At the scalar-relativistic r2SCAN level, an isolated pair of neutral Li and Ti atoms (lowest electronic state found, spin-unrestricted) shows a net number of unpaired spins (0.07 Å apart) of 5, a net number of unpaired spins (0.1 Å apart) of 5, a net number of unpaired spins (0.125 Å apart) of 5, a net number of unpaired spins (0.15 Å apart) of 1, a net number of unpaired spins (0.2 Å apart) of 1 and a net number of unpaired spins (0.25 Å apart) of 1. At the r2SCAN+rVV10 level, the reaction N(g) → N(surface) on RuAl (110) surface, bare before adsorption, with 12.0 × 10¹⁴ N atoms/cm² adsorbed (surface unit cell of 1.00 nm²) (remark: this method missed its lab check; a rebuilt layer, which a real surface needn't reach; r2SCAN+rVV10's magnetism here may be an artefact) shows a mean reaction energy (from zero up to this coverage) of -5.37 eV. At the HSE06 (partly with r2SCAN force constants) + T-matrix and Boltzmann transport level, the Gd_C defect in 3C-silicon carbide (space group F-43m) (1E20 defects/cm3 of charge +3, Gd relaxes away from the ideal site, phonon scattering by carriers not included) (remark: the same calculation in r2SCAN missed its lab check on dopants that give free carriers; the defect's scattering is probably a little low; may not be converged in the phonon mesh; from a small supercell, whose images affect the defect strongly) shows a lattice thermal conductivity at 300 K (with only the defect's force-constant change) of 184 W/(m K). According to rev-vdW-DF2//r2SCAN+rVV10, the removal of one surface atom as SiCl4(g) on Cl-passivated Si(111) slab, one Cl per top Si atom, with 10.4 Cl per square nanometre adsorbed on it (surface unit cell of 1.15 nm²) (remark: not checked against measurements; a rebuilt layer, which a real surface needn't reach; an upper bound) has a removal energy (at the easiest site found, with any ligands taken from the surface) of 3.45 eV. According to ωB97M-V/C-PCM//B3LYP-D4, Si-Ge bond oxidation in SiGe (modeled as a Si(GeH3)2F-GeH3 cluster) by peracetic acid (PAA) in aqueous solution (3 additional explicit water molecules, 1 M etchant, stepwise oxidation) (remark: this method missed its lab check; ωB97M-V's barriers for Ge and SiGe are far above those from measured etch rates) has a Gibbs energy barrier at 25 °C (largest rise from the reactants or any minimum reached first) of 91.2 kJ/mol and a log10 of the Eyring rate per bond in s⁻¹ (25 °C, 1 mol/L of etchant) of -3.2. At the optB88-vdW//rev-vdW-DF2 level, the reaction Rh(C2H4)Cl2* → RhCl2* + C2H4* on Rh(111) (remark: this method puts whole depositions too far uphill) shows a reaction energy (each species adsorbed separately) of -0.01 eV. At the LAK on r2SCAN geometries level, an In atom (neighbours O at 2.13, 2.15, 2.16 and 2.17 Å; H at 1.89 Å; nearest metal In at 3.25 Å; 1.89 Å from the defect) at an O vacancy holding two H (charge 0; as two H on metals; the missing O was bonded to 4 In; nearest metals In at 2.1 Å, In at 2.4 Å, In at 2.7 Å, In at 2.8 Å and In at 3.5 Å) in amorphous In2O3 (a-In2O3) (remark: such values missed their lab check, which had only other elements; a learned potential made the glass; includes a lasting rearrangement of the glass) shows a quadrupole coupling C_Q of ¹¹⁵In of 229 MHz and a field-gradient asymmetry η of 0.35. At the LAK ΔSCF on r2SCAN geometries level, a Ga atom (with a share of the trapped electrons; neighbours O at 1.94, 2.01, 2.06 and 2.10 Å; nearest metal Ga at 2.44 Å; 1.48 Å from the defect) at an O vacancy holding one H (charge -1; as H on metal; the missing O was bonded to 3 Ga; nearest metals Ga at 1.5 Å, Ga at 1.6 Å, Ga at 2.1 Å, Ga at 2.7 Å and Ga at 3.4 Å) in amorphous InGaZnO_x (In/Ga/Zn molar ratio 1/4/1) (remark: not checked against measurements; a learned potential made the glass; metals trap two of the electrons, and in HSE06 such forms are almost never as stable as charge +1; without the cell's charged background, about 0.2 eV higher per unit of positive charge) shows a core-level Ga 2p binding-energy shift (relative to its element's mean in the defect-free film) of -0.66 eV.